First-principles data

According to PBEsol on HSE06 geometries, N on the As site neighboring Se on the As site in ZB gallium(III) arsenide (charge 0, spin 1/2, about Cs symmetry, nucleus: As with 4 Ga at 2.44 to 2.50 Å, 2.5 Å from the atom with the most spin, mean of 2 alike) (remark: this charge is never the stable one; the cell is far too small for this state) has a ⁷⁵As NQCC of 32.2 MHz and a net unpaired spin inside the atomic Voronoi polyhedron of 0.024 electrons.
According to optB88-vdW//rev-vdW-DF2, SiH2CH3 adsorbed on Si-terminated tetragonal MoSi2(112) precovered with 3.6 (Cp) per nm² (1.65 nm² surface supercell) (remark: the same calculation in rev-vdW-DF2 missed its lab check on clean surfaces; the layer rearranges into a higher form than its reference, and a lower one may exist; the search may have missed a lower arrangement of the layer; the clean surface's cell may differ in width) has a shift in adsorption energy vs. the clean surface (positive if weaker) of 0.86 eV.
According to LDA, (V, N) co-doped rutile TiO$_{2}$ with 1 V replacing Ti and 1 N replacing O in 16 formula units (most stable arrangement identified, unstressed, Cm (No. 8), ideal rutile frame with a ≤ b, mechanically clamped monodomain at 0 K) (remark: the same calculation in r2SCAN+rVV10 missed its lab check; the cell is polar, so this may be a frozen ferroelectric's response; undoped rutile TiO2 comes out much too soft) has a ΔD/(ε$_{0}$ ΔE) along c between E = ±1 MV/cm of 223, a field-induced polarization at 1 MV/cm along c (stiffer field polarity) of 16.90 μC cm⁻², a stored energy per unit volume at 1 MV/cm applied along c in the stiffer sense of 7.63 J/cm³, a field-induced polarisation along c at 1 MV/cm, softer sense of 22.40 μC cm⁻² and a stored energy density W at E = 1 MV/cm (E ∥ c, softer sense) of 10.72 J/cm³.
At the RPBE on r2SCAN+rVV10 geometries level, the TaN/o-Hf$_{0.5}$Zr$_{0.5}$O$_{2}$/TaN stack in short circuit ((001)-oriented Pca2_1 film, Ta-terminated (111) electrodes) (8 cation planes thick, ordered alloy, rock-salt TaN strained to fit the film, abrupt single-domain model, polarization counted from cubic fluorite, with 1 O removed for each outermost cation at its top interface) (remark: not checked against measurements; an electrode reconstructed; such voltages were far off in lab checks, mostly with the wrong sign) shows a built-in bias from the top-minus-bottom electron barrier difference at zero electric displacement of -0.35 V.
At the r²SCAN level, Cr hopping between interstitial positions in IrO$_{2}$ (iridium dioxide) (space group P4$_{2}$/mnm) shows a Bader charge on Cr at the saddle point of 1.67 e, a μ(Cr) at the transition state of 2.27 μ_B, a V$_{rel}$ (saddle point) of 11.4 Å3, a minimum Cr-O distance at the transition state of 1.90 Å and a minimum Cr-Ir distance at the transition state of 2.42 Å.
At the r²SCAN level, an isolated Sb atom dissolved in sp²-bonded a-BN (q = +2, ensemble mean over amorphous models, lowest-energy site in each) (remark: this method missed its lab check; the glass is a bond-switching model) shows a nearest-neighbour distance from Sb of 2.10 Å.
According to r2SCAN+rVV10, an F atom (bonded to Ta, and to Hf of the surface; F-Ta 2.19 Å, F-surface Hf 2.10 Å) of intact adsorbed TaF5 on monoclinic HfO$_{2}$($\bar{1}$11) hydroxylated to 2.3 bridged and 2.3 terminal OH groups/nm² (surface coverage 0.76 nm⁻²) (remark: partly dissociated, with a bond stretched by over 18%; a bond of the surface opens) has a vertical offset Δz from the highest non-H atom of the pre-adsorption surface of 0.0 Å.
According to rev-vdW-DF2, the loss of the CH$_{3}$N(CH$_{3}$)CH$_{2}$C(CH$_{3}$)O ligand from Ni(CH$_{3}$N(CH$_{3}$)CH$_{2}$C(CH$_{3}$)O)* to give Ni* + CH$_{3}$N(CH$_{3}$)CH$_{2}$C(CH$_{3}$)O* on the Al termination of Ni$_{2}$Al$_{3}$(10$\bar{1}$1) (remark: the saddle has no imaginary mode on a rigid slab; an earlier saddle may be higher) has a transition-state Ni–C bond length for the bond being broken of 2.57 Å, a net QTAIM charge on the adsorbate in the transition state of -3.24 e and a ΔZPE‡ (forward) of -0.02 eV.
At the PBE0-D3(BJ)/SMD//B3LYP-D4 level, rupture of the Ta–O linkage of TaO(OH)$_{2}$-OTaO(OH)$_{2}$ (a molecular model of Ta$_{2}$O$_{5}$) in water on attack by HO$_{2}$⁻ (whose O–O linkage stays intact) (3 extra explicit H2O, [etchant] = 1 M, incoming ligand coordinates to the metal first) (remark: this method missed its lab check; includes the metal's uptake of water; the metal may hold too few waters; forms with a further bridge, which can be much lower, were left out) shows a relative Gibbs energy of TS4 (2 H transfers, 25 °C, separated reactants taken as zero) of -92.1 kJ/mol, a Gibbs energy of the fourth intermediate relative to the separated reactants, with the bond whole and a new group other than water on the metal, 25 °C of -129.5 kJ/mol and a Gibbs free energy of the product complex relative to the separated reactants at 25 °C of -110.6 kJ/mol.
At the rev-vdW-DF2//r2SCAN+rVV10 level, the etch step *WF5 + *F → WF6(g) (the W is an adatom, and takes F from the terrace) on W(110) with its terrace covered by 0.9 F per nm² (surface unit cell of 1.13 nm²) (remark: not checked against measurements; a higher saddle may lie on the way; the initial surface has a lower form; the path was followed in a higher electronic state; the saddle may be that of another motion) shows an overall energy barrier, desorption included (largest energy rise from any state to any later state) of 3.03 eV.
According to RPBE//r2SCAN+rVV10, the reaction SiH2Cl* + H* → SiH2* + HCl(g) (elimination from an adsorbed fragment; the group's Cl leaves with the other site's H) at the two atoms of one dimer (Ge-SiH2Cl and Ge-H) on otherwise H-covered Ge(001)-2×1 (2.56 nm² cell) (remark: not checked against measurements) has a reaction energy to the separated products at the best site found of 1.65 eV.
At the r2SCAN+rVV10//rev-vdW-DF2 level, solid Y(C15H26NSi)(C4H14NSi2)2 (C15H26NSi has SMILES Cc1c(C)c(C)[c-]([Si](C)(C)N2CCCC2)c1C, C4H14NSi2 has SMILES C[SiH](C)[N-][SiH](C)C) (molecular crystal, space group P21/c, 4 formula units per primitive cell) (remark: the same calculation in rev-vdW-DF2 missed its lab check on differences between like compounds) shows a static sublimation energy without vibrational contributions of 169.7 kJ/mol and a ΔH$_{subl}$ at 298 K (est., static energy less 2RT) of 164.7 kJ/mol.
At the LAK on r2SCAN geometries level, an O atom (bonded to 4 Zn; 3.88 Å from the defect) at an O vacancy holding one H (charge -1; as H on metal; the missing O was bonded to 3 In and 1 Zn; nearest metals In at 1.6 Å, In at 2.0 Å, Zn at 2.3 Å, In at 2.7 Å and In at 3.6 Å) in amorphous In-Zn oxide (In:Zn = 1:3) (remark: such values missed their lab check; a learned potential made the glass; it may ionize in a larger cell; metals trap two of the electrons, and in HSE06 such forms are almost never as stable as charge +1) shows a ¹⁷O QCC (C_Q) of -2.54 MHz.
At the transition-state theory with Eckart tunneling on CCSD(T)//ωB97X-D3(BJ) level, the vapour-phase ligand metathesis SiH$_{2}$(OCH$_{3}$)$_{2}$ + SiH$_{4}$ → 2 SiH$_{3}$OCH$_{3}$ (remark: not checked against measurements; part of the path wasn't followed, so the barrier may be higher) shows a decadic logarithm of the reaction rate constant in cm³ per molecule per second at 100 °C in the high-pressure limit of -29.4, a decadic logarithm of the reaction rate constant in cm³ per molecule per second at 200 °C in the high-pressure limit of -26.0, a decadic logarithm of the reaction rate constant in cm³ per molecule per second at 300 °C in the high-pressure limit of -23.8 and a decadic logarithm of the reaction rate constant in cm³ per molecule per second at 400 °C in the high-pressure limit of -22.2.
According to r²SCAN, a Ga atom (bonded to 4 O; 2.69 Å from the defect) at an O vacancy with one H 3.0 Å away (charge -1; as H on metal; the missing O was bonded to 1 In, 1 Ga and 1 Zn; the metals nearest to the vacant site are Zn at 1.6 Å, In at 2.0 Å, Ga at 2.5 Å, Zn at 3.1 Å and Zn at 3.5 Å) in amorphous InGaZnO4 (cooled at 270 K/ps) (remark: not checked against measurements; a learned potential made the glass; it may ionize in a larger cell; metals trap two of the electrons, and in HSE06 such forms are almost never as stable as charge +1; includes a lasting rearrangement of the glass; without the cell's charged background, about 0.2 eV higher per unit of positive charge; with the core hole its sign may differ) has an initial-state Ga 1s core-level binding energy shift relative to the Ga average in the defect-free film of -0.13 eV and an initial-state gallium 1s core-electron binding energy minus that of the same atom without the defect of 0.12 eV.
At the HSE06 level, a C antisite on the Si site neighboring Mg on the Si site in 4H-carborundum (4H polytype, charge -1, spin 1/2, on the quasi-cubic site of Si and the quasi-cubic site of Si, about C1 symmetry, nucleus: C with 3 Si at 1.82 to 1.83 Å and 1 Mg at 2.08 Å, 3.42 Å from the atom with the most spin) shows a net unpaired spin inside the atomic Voronoi polyhedron of 0.026 electrons, a spin-up minus spin-down s occupation in the atom's PAW sphere of 0.001 electrons and a l = 1 component of the spin population in the atom's PAW sphere of 0.015 electrons.